DFT results

Compound	Space group	Case	Functional	Remark	Result	measured
GaScB2N4	#111	-	DFT-PBE	-	direction-averaged hole mass mh (harmonic mean) 1.266 m_e	-
Mg6SeTe5	#156	-	DFT (LDA)	-	direction-averaged hole mass mh (harmonic mean) 0.414 m_e	-
Zr3Ge3N8	#166	-	DFT-PBEsol	-	direction-averaged hole mass mh (harmonic mean) 0.670 m_e; Voigt–Reuss–Hill shear modulus 75.95 GPa; Hill Young's modulus EH 202.9 GPa; C11 318.3 GPa; C12 151.8 GPa	-
ZnK6Se4	#186	under an applied pressure of 0.5 GPa	DFT (r2SCAN)	-	direction-averaged hole mass mh (harmonic mean) 1.156 m_e	-
LuLaO3	#167	-	revPBE+D3(BJ)	-	direction-averaged hole mass mh (harmonic mean) 0.927 m_e	-
baddeleyite-type TiO2	-	under biaxial strain of -1.5% in the (010) plane, other dimensions fixed	revPBE	-	direction-averaged hole mass mh (harmonic mean) 1.349 m_e	unstrained TiO2 (anatase, I41/amd): hole mass = 0.8 m_e
AlInCu2O4	#12	uniaxial strain ∥ [010]: -1.6%	DFT (LDA)	doubtful	direction-averaged hole mass mh (harmonic mean) 2.034 m_e	-
ordered AlSe0.5S0.5	#187	-	r2SCAN+rVV10	-	direction-averaged hole mass mh (harmonic mean) 0.529 m_e	-
B4 MgO	-	-	PW91	-	direction-averaged hole mass mh (harmonic mean) 0.940 m_e	-
Mg3Zn5O8	Pm	-	DFT-PBE	-	direction-averaged hole mass mh (harmonic mean) 0.800 m_e	-
Ga4N3Cl3	-	two-dimensional (2D) nanosheet, uniaxial strain εxx = +1%, x ∥ shortest lattice vector	DFT (LDA)	-	direction-averaged hole mass mh (harmonic mean) 2.117 m_e; strain energy per atom 1.041 meV/atom; uniaxial membrane stress (negative in compression) 1.355 N/m	-
AlScO3	#127	-	PW91	-	direction-averaged hole mass mh (harmonic mean) 0.694 m_e; energy relative to the R-3c phase 135.9 meV/atom	-